DFT results

According to HSE06 on r²SCAN geometries, a Zn atom (bonded to 4 O at 1.87 to 2.15 Å) in a-InGaZnO4 (defect-free, melt-quenched sample 1) (remark: such values missed their lab check; a learned potential made the glass) has a C_Q (e²qQ/h) of ⁶⁷Zn of 33.4 MHz. At the transition-state theory on HSE06-D3(BJ)//r²SCAN+rVV10 level, bis(ethylcyclopentadienyl)ruthenium adsorbed on a full inhibitor layer of butyl(dimethylamino)dimethylsilane (bound by SiMe2(nBu)(NMe2) + H* → SiC6H15* + C2H7N; 0.7 per nm²) on methylated amorphous SiO2 with 2.8 Si-CH3/nm² and 1.4 OH/nm² (model of SiOCH) (in-plane cell area 1.45 nm²) (remark: not checked against measurements; one patch of a glass that a learned potential made; the slab may have a lower form; with estimated vibrations) shows an Ea(molecular desorption, 250 °C) in the Arrhenius rate law of 0.67 eV, a log10 k_des (k_des in s⁻¹) for desorption of the intact molecule at 150 °C of 10.3, a log10 k_des (k_des in s⁻¹) for desorption of the intact molecule at 250 °C of 11.8 and a log10 k_des (k_des in s⁻¹) for desorption of the intact molecule at 350 °C of 12.8.